Computed values

Q: What does r²SCAN+rVV10 give for a neutral Y vacancy in rock-salt YBi (space group Fm-3m) (Y-rich)?
A: The formation energy E_f is 4.35 eV.

Task: estimate the r2SCAN result for V_{Si}^{0} in C40 tantalum disilicide (silicon-rich environment).
Answer: formation energy E_f 2.02 eV

Task: estimate the r2SCAN result for V_{O}^{0} in La10Si8O3 (space group P6/mmm) (oxygen-rich environment).
Answer: formation energy E_f 6.20 eV

Q: What does r2SCAN give for V_{O}^{0} in orthoenstatite magnesium metasilicate (O-rich growth conditions, 8c site at fractional coordinates (0.17, 0.2, 0.72))?
A: The formation energy E_f is 6.01 eV.

Task: estimate the r2SCAN result for V_{Ge}^{0} in ordered Ge0.1875Si0.8125 (space group P1) (1a site (0.0, 0.5, 0.25), Ge-rich conditions) (remark: ends as Si on Ge's site beside a vacancy of Si).
Answer: formation energy E_f 3.59 eV

Task: estimate the r2SCAN result for a neutral Mg vacancy in LaMgGa (space group P-62m) (Mg-rich).
Answer: formation energy E_f 1.46 eV

Task: estimate the r2SCAN result for a neutral Cr vacancy in Cu2Cr3HfS8 (space group Pmna) (site 4g at 0.25 0.75 0.25, Cr-rich).
Answer: formation energy E_f 4.86 eV

Task: estimate the r2SCAN result for V_{Zr}^{0} in Zr3CoRu2 (space group P4/mmm) (2g position, fractional coordinates 0, 0, 0.34, Zr-rich chemical potential) (remark: ends as Co on Zr's site beside a vacancy of Co).
Answer: formation energy E_f 3.24 eV

Task: estimate the r2SCAN result for V_{Al}^{0} in LaAl2Ge2 (space group P-3m1) (aluminum-rich environment).
Answer: formation energy E_f 0.44 eV

Task: estimate the r2SCAN result for a neutral Bi vacancy in Bi2MoO6 (space group Pca21) (site 4a at 0.03 0.08 0.01, Bi-rich).
Answer: formation energy E_f 6.36 eV

Q: What does r2SCAN give for V_{Co}^{0} in shandite Co3Sn2S2 (cobalt-rich environment)?
A: The formation energy E_f is 0.67 eV.

Task: estimate the r2SCAN result for a neutral Zn vacancy in zinc-blende ZnSe (space group F-43m) (Zn-rich).
Answer: formation energy E_f 3.74 eV

Task: estimate the r2SCAN result for V_{O}^{0} in benitoite (BaTiSi3O9) (12l site at (0.1, 0.42, 0.11), under O-rich conditions).
Answer: formation energy E_f 5.88 eV

Task: estimate the r2SCAN result for a neutral Sn vacancy in Ti6Sn5 (space group P63/mmc) (site 2a at 0 0 0, Sn-rich).
Answer: formation energy E_f 0.42 eV

Task: estimate the r2SCAN result for V_{Y}^{0} in YCu2Ge2 (space group I4/mmm) (yttrium-rich environment).
Answer: formation energy E_f 4.04 eV

Task: estimate the r²SCAN+rVV10 result for V_{Cs}^{0} in CsAgNpS3 (space group Cmcm) (cesium-rich environment).
Answer: formation energy E_f 3.95 eV

Q: What does r2SCAN give for V_{Bi}^{0} in TiBi2 (space group Fddd) (16f (0.12, 0.29, 0.12), under bismuth-rich growth conditions)?
A: The formation energy E_f is 1.48 eV.

Task: estimate the r²SCAN+rVV10 result for V_{Mn}^{0} in manganese bismuth telluride (space group R-3m) (manganese-rich environment).
Answer: formation energy E_f 1.48 eV

Task: estimate the r2SCAN result for V_{B}^{0} in Mg2CrRh5B2 (space group P4/mbm) (boron-rich environment).
Answer: formation energy E_f 1.69 eV

Q: What does r2SCAN give for a neutral O vacancy in BaIrO5 (space group P-1) (site 2i at 0.18 0.71 0.15, O-rich)?
A: The formation energy E_f is -0.42 eV.

Task: estimate the r2SCAN result for a neutral Mg vacancy in Mg2PN3 (space group Cmc21) (Mg-rich).
Answer: formation energy E_f 6.18 eV

Task: estimate the r2SCAN result for V_{O}^{0} in double perovskite strontium yttrium niobate (lattice site 4e, (x, y, z) = (0.18, 0.02, 0.27), at the O-rich chemical potential).
Answer: formation energy E_f 6.85 eV

Task: estimate the r2SCAN result for V_{O}^{0} in Gd2Zn(SO4)2(TeO3)2 (space group P-1) (2i site at (0.13, 0.77, 0.93), O-rich conditions).
Answer: formation energy E_f 2.84 eV

Q: What does r2SCAN give for V_{O}^{0} in BiGa2Al(BO3)4 (space group C2) (O-rich growth conditions, 4c site at fractional coordinates (0.09, 0.88, 0.37))?
A: The formation energy E_f is 5.66 eV.